PBEsol run on AsP5, sheet finished: calculated largest energy gap near the Fermi level = 0.714 eV, calculated energy gap between occupied and unoccupied states = 0.714 eV
PBEsol run on BaZnIn (space group C2/m), (010) surface, 10.0 Å film finished: calculated bandgap = 0.00 eV
r2SCAN+rVV10 run on Y4AgZn (space group P4/mmm, tetragonal) finished: calculated bandgap = 0.00 eV
r²SCAN run on NbPtGe (space group P21/m, monoclinic) finished: cell volume per atom = 16.1 Å3/atom
r²SCAN run on PdS (space group P63/mmc), (11-20) surface, 5.4 Å film (remark: doubtful: it includes the strain energy of another functional's geometry) finished: surface energy per unit area = 0.55 J/m²
r2SCAN+D3(BJ) run on PdSnS4 (space group P-1, triclinic) finished: bulk modulus K = 46 GPa
MS1 run on Au8Sn (space group I4/mmm, tetragonal), bismuth substituting for tin, 1 in 8 (remark: doubtful: it includes the strain energy of another functional's geometry) finished: substitution energy = 0.71 eV
r2SCAN+D3(BJ) run on chalcopyrite silver gallium sulfide (space group I-42d, tetragonal) (remark: doubtful: it includes the strain energy of another functional's geometry) finished: formation energy from the elements = -0.68 eV per atom [lab value: formation enthalpy = -302.8 kJ/mol (298 K, EMF)]
r2SCAN-L run on CuGeAsTe (space group R3m, rhombohedral), neutral germanium-site vacancy, 28-atom cell finished: average DOS within approximately ±0.4 eV of the Fermi level = 0.379 states/eV per atom
PET-OMAD-S (machine-learned potential) run on Ba4CaMg3Ge4 (space group Pm, monoclinic) finished: isotropic shear modulus μ (Hill approximation) = 19.80 GPa, polycrystalline Young's modulus (Hill) = 49.51 GPa, highest Gamma-point phonon wavenumber of the calculated cell = 223.8 cm^-1, ΔE_mix vs. Pnma BaCaGe and Pnma BaMgGe = 5.822 meV/atom, VRH Poisson's ratio = 0.250, longitudinal sound velocity v_l (polycrystalline) = 3.592 km/s
PBEsol run on Rh2Co3Ni (space group P3m1, trigonal) finished: lattice parameter along the a axis = 2.575 Å, c-axis lattice parameter = 12.20 Å, ρ = 10.46 g/cc, average distance from each atom to its closest neighbor = 2.468 Å, shortest nearest-neighbor distance = 2.412 Å
r²SCAN run on L12 MnNi3 (space group Pm-3m), Si substituting for Ni, 1 in 24 (remark: doubtful) finished: total magnetic moment per cell = 42.65 Bohr magnetons